{"formula": "Ni2WTiSi2", "sg": "P21/m, No. 11", "case": "aluminum at the nickel position (site 2 of 2), substitution level 1/8", "xc": "HSE06", "substitution energy E_sub [eV]": 0.94}
{"formula": "LiNbO3-type ZnTiO3", "sg": "R3c", "case": "Ca substituting for Ti, 1 in 8", "xc": "r2SCAN", "substitution energy E_sub [eV]": 5.99}
{"formula": "InS", "sg": "Pnnm", "case": "Sb substituting for S, 1 in 16", "xc": "PBEsol", "remark": "doubtful: it relaxed to a cell whose proportions differ from the given one's by over 8%", "substitution energy E_sub [eV]": 2.22}
{"formula": "Cu5Pd5Y2", "sg": "Pmmm, No. 47", "case": "nickel at the palladium position (next to 4 Cu, 5 Pd and 3 Y), substitution level 1/10", "xc": "PET-OMat-S (machine-learned potential)", "substitution energy E_sub [eV]": 0.60}
{"formula": "Sr10Si10O", "sg": "C2/m", "case": "Ba substituting for Sr (14-fold site), 1 in 20", "xc": "PET-OMAD-S (machine-learned potential)", "substitution energy E_sub [eV]": 0.87}
{"formula": "HgCd2SSe2", "sg": "P3m1, No. 156", "case": "arsenic at the selenium position (next to 1 Cd and 3 Hg), substitution level 1/8", "xc": "PBEsol", "substitution energy E_sub [eV]": 1.29}
{"formula": "six-layer hexagonal barium ruthenate", "case": "strontium at the barium position (site 1 of 2), substitution level 1/6", "xc": "mBEEF", "remark": "doubtful: it includes the strain energy of another functional's geometry", "substitution energy E_sub [eV]": 0.12}
{"formula": "EuRhAl4Si2", "sg": "P4/mmm", "case": "Pd substituting for Rh, 1 in 4", "xc": "MACE-MPA-0 (machine-learned potential)", "substitution energy E_sub [eV]": 0.45}
{"formula": "AlPt6Sc", "sg": "P4/mmm, No. 123", "case": "silver at the platinum position (next to 4 Al and 8 Pt), substitution level 1/24", "xc": "PET-OMAD-S (machine-learned potential)", "substitution energy E_sub [eV]": 0.75}
{"formula": "PbLi2GeCl6", "sg": "R3, No. 146", "case": "nickel at the lithium position (site 1 of 2), substitution level 1/6", "xc": "r2SCAN", "remark": "doubtful: the run may have ended in a false, metastable or unconverged electronic or spin state", "substitution energy E_sub [eV]": 4.03}
{"formula": "PoSe3", "sg": "Im-3m", "case": "In substituting for Po, 1 in 16", "xc": "r2SCAN", "remark": "doubtful: the cells may differ in a second way, such as a distortion that only some of them made, so their differences needn't come from the stated change", "substitution energy E_sub [eV]": -1.85}
{"formula": "Ge11C", "sg": "C2, No. 5", "case": "aluminum at the germanium position (site 6 of 6), substitution level 1/22", "xc": "N12", "remark": "doubtful: it includes the strain energy of another functional's geometry", "substitution energy E_sub [eV]": 0.03}